Computed values

Compound	Case	Method	Remark	net Bader charge on the molecule [e]	Greatest distance between bonded atoms of the molecule [Å]	Maximum displacement d_max of any glass atom [Å]	Glass-network distortion energy ΔE_dist [eV]
amorphous Si40O70 cell representing SiOₓ at x = 1.75	one H2O molecule, at one cell's bottleneck, in a ring of 10 Si and 9 O atoms, centred 2.03 Å from the nearest atom of the undisturbed glass, closest contact H to O 1.68 Å, at the transition state	r2SCAN+rVV10	the glass is a bond-switching model	-0.02	0.967	0.61	0.54
amorphous-phase As2Se3	one NH3 molecule, guest stationary in the most stable position of one cell, its centre 2.2 Å from the nearest atom of the empty glass, nearest guest–host pair N–As at 2.38 Å	r2SCAN+rVV10	a learned potential made the glass; counted from a lower form of the glass	0.10	1.022	2.51	0.25